First-principles data

crystal	symmetry	method	result
tetragonal FePt₂Ni	P4/mmm	r²SCAN	density of states within about 0.4 eV of the Fermi level 0.585 states/eV per atom; spin polarisation near the Fermi level -52.57 %; largest spin moment on one atom 3.461 μB
tetragonal HgBa₂CuO₄	P4/mmm	GGA-PBEsol	density of states within about 0.4 eV of the Fermi level 0.105 states/eV per atom